Calculated properties

Calculations on Cl in place of one Rh atom 2.2 Å below the Rh(111) surface with BEEF-vdW on rescaled rev-vdW-DF2 geometries (remark: the same calculation in rev-vdW-DF2 missed its lab check on pure metals) yield a Cl_Rh defect formation energy with chemical potentials fixed by gas-phase HCl minus ½ H2 for Cl and the elemental solid for Rh of 3.50 eV and a segregation energy E_seg with respect to the same type of site at a depth of 4.3 Å (negative if this site is favoured) of -0.04 eV. With RPBE on r2SCAN geometries, we obtain for Cu_Mo in dimolybdenum carbide (Pbcn) (rich limits from the elemental reference phases or the onset of spontaneous vacancy formation, neglecting secondary compound phases) (remark: not checked against measurements) a dissolution energy of Cu from bulk Cu (Mo-rich) of 1.68 eV and a dissolution energy of Cu from bulk Cu (C-rich) of 1.40 eV. With PBE0-D3(BJ)//ωB97X-D3(BJ), we obtain for the unimolecular gas-phase decomposition of GeF(NH2)2 to GeF(NH2) + NH2 (remark: not checked against measurements) a BDE(0 K) of 1.41 eV. Calculations on an adsorbed Ru monomer on Si(100)-(2×1) with one H at each end of every surface dimer (including reactions with the surface) with DFT (PBEsol) (remark: the same calculation in r2SCAN+rVV10 missed its lab check; an atom lies within the surface; it reacts with the surface, and a lower structure may well be missing) yield an adatom adsorption energy vs. free atom, sign chosen so that positive means bound of 5.66 eV. Calculations on dissociative electron attachment to gas-phase GeH3(NH2) producing GeH3⁻ and NH2 with CCSD(T)//ωB97X-D3(BJ) (remark: not checked against measurements) yield a 0 K thermochemical threshold energy of 1.95 eV. Calculations on the gas-phase protolysis RuCp2 + N2H4 → Ru(NH2NH)Cp + CpH with ωB97X-D3(BJ) yield a ΔS_r(T = 298 K, P = 1 bar) of 50.3 J/(mol K) and a ΔZPE of reaction of -6.5 kJ/mol. Calculations on trisilylamine adsorbed on bare α-Al2O3(0001) (coverage 0.73 per nm², intact) with r2SCAN+rVV10 (remark: at best metastable, as a reacted form is lower in r2SCAN+rVV10) yield an adsorption-induced deformation energy of the surface of 1.72 eV, a molecular deformation energy on adsorption of 3.89 eV, an E_int between the deformed adsorbate and surface of -7.65 eV and a non-local van der Waals contribution to the adsorption energy of -0.47 eV. With HSE06 ΔSCF on r2SCAN+rVV10 geometries, we obtain for a C atom (in C6H6N; bonded to H and 2 C; one of 5 alike) of the adsorbed product of the step OH* + aniline → NHPh* + H2O on hydroxylated anatase TiO2(001), with 4.7 terminal OH per nm² (coverage 0.78 per nm²) (remark: not checked against measurements; the real surface's full reconstruction is left out; the product may have lower forms) a core-level C 1s binding-energy shift (relative to C bonded to H and 2 C in gaseous aniline, 1.39 and 1.40 Å from its heavy neighbours) of -0.60 eV.